First-principles data

formula  space group  system  method  remark  result
Sr2ZrTiN4  P4mm  on the lattice of Ba2ZrTiN4  LDA  -  theoretical direct band gap 0.831 eV
Mg2CuGaSe4  I-42m, #121  -  r2SCAN  -  formation energy from the elements -0.99 eV per atom
NiSi2  Fm-3m, #225  +2.25% [110]/[001] shear strain  optB88-vdW  without LO-TO splitting  highest phonon wavenumber at q = 0 (without LO–TO splitting) 309 cm⁻¹
MgNiTh2N4  Pmm2, #25  -  PBEsol  -  θD^el 272.0 K
NaYSeTe  I212121  -0.8% biaxial strain in the (001) plane  PBEsol  doubtful: it relaxed to a cell whose proportions differ from the given one's by over 8%; without LO-TO splitting  highest phonon wavenumber at q = 0 (without LO–TO splitting) 233 cm⁻¹
Rb2TlI3  Immm, #71  -  HSE06  -  volume per atom 49.3 Å3/atom
MoRuRhPt  Pmmm, #47  -  HSE06  -  formation energy from the elements -0.21 eV per atom
V4WRu  Cmmm  -1% biaxial strain in the (001) plane  AM05  -  density of states N(E) averaged over approximately EF ± 0.2 eV 0.499 states/eV per atom
Sc6Bi2SbS3  C2/m, #12  -  PBEsol  without LO-TO splitting  highest phonon wavenumber at q = 0 (without LO–TO splitting) 314 cm⁻¹
Ir2CuZn  P4mm, #99  -  r2SCAN+rVV10  -  density of states N(E) averaged over approximately EF ± 0.2 eV 0.678 states/eV per atom; average Fermi velocity 3.799 10⁵ m/s; G_Hill 100.5 GPa; Young's modulus (Voigt–Reuss–Hill average) 262.0 GPa; elastic stiffness constant C11 433.4 GPa; elastic stiffness constant C12 127.4 GPa
Cs2PbCl2At2  I4/mmm  -1% uniaxial strain along [110]  PET-MAD-S 1.6 (machine-learned potential)  -  volume per atom 45.5 Å3/atom
YIr2GeP  I4mm, #107  -  PET-OMat-S (machine-learned potential)  -  volume per atom 16.9 Å3/atom
Cd2Zn3Se3Te2  R3m  -0.5% biaxial strain in the (11-20) plane  Stillinger-Weber (force field)  -  lowest ω_opt(Γ) (< 0 if imaginary) 34.45 cm⁻¹
Sr2SbBr  I41/amd, #141  -  MS-B86bl  -  formation energy from the elements -1.51 eV per atom
AgAlGeSe3S  P1, #1  -  r2SCAN  doubtful  hole effective mass mh* harmonically averaged over directions 1.197 m_e
Cd4Pb2Se5Te  P3m1  at 0.5 GPa  evGW0@r2SCAN  -  theoretical electronic band gap 1.22 eV
MgAl2Se4  I-42m, #121  (001) plane strained biaxially by -1.5%  r2SCAN+D3(BJ)  without LO-TO splitting  highest phonon wavenumber at q = 0 (without LO–TO splitting) 433 cm⁻¹
CdMgS2  Pmn21  +1.2% uniaxial strain along [001]  r2SCAN+D3(BJ)-ATM  -  lowest ω_opt(Γ) (< 0 if imaginary) 48.43 cm⁻¹; mean clamped-ion dielectric constant 4.517; long-wavelength refractive index n∞ averaged over polarisation directions 2.125
WMoRhRu  Pmmm  -  r2SCAN  -  density of states N(E) averaged over approximately EF ± 0.2 eV 0.740 states/eV per atom; average Fermi velocity 5.987 10⁵ m/s; polarization-averaged intraband plasma energy 7.748 eV; (ρλ)_avg over directions 6.050 10⁻¹⁶ Ω m²
Hg4SSe2Te  I-42m, #121  -  PET-MAD-S 1.6+D3(BJ) (machine-learned potential)  -  elastic stiffness constant C44 19.62 GPa; isotropic Poisson ratio (VRH) 0.385; longitudinal acoustic velocity (polycrystalline average) 2.874 km/s; polycrystalline transverse sound velocity 1.242 km/s; θD^el 134.9 K
BaIn2  Imma, #74  (001) plane strained biaxially by -0.75%  PBEsol  without LO-TO splitting  highest phonon wavenumber at q = 0 (without LO–TO splitting) 143 cm⁻¹
AlB4N5  R3m, #160  -  PET-OMat-S+D3(BJ) (machine-learned potential)  without LO-TO splitting  highest phonon wavenumber at q = 0 (without LO–TO splitting) 1243 cm⁻¹
Cd2Zn2Se3Te  Cm, #8  -  PET-OMAD-S (machine-learned potential)  -  G_Hill 19.50 GPa; Young's modulus (Voigt–Reuss–Hill average) 52.05 GPa; isotropic Poisson ratio (VRH) 0.334; longitudinal acoustic velocity (polycrystalline average) 3.732 km/s; polycrystalline transverse sound velocity 1.862 km/s; θD^el 208.4 K
Ti2CuAg3  P-6m2, #187  -  PET-OMAD-S (machine-learned potential)  -  G_Hill 42.95 GPa; Young's modulus (Voigt–Reuss–Hill average) 116.3 GPa; maximum zone-centre vibrational frequency of the computational cell 250.6 cm⁻¹; ΔH_mix relative to TiCu2 (P6/mmm) and TiAg2 (P6/mmm) 32.67 meV/atom; isotropic Poisson ratio (VRH) 0.353; longitudinal acoustic velocity (polycrystalline average) 4.702 km/s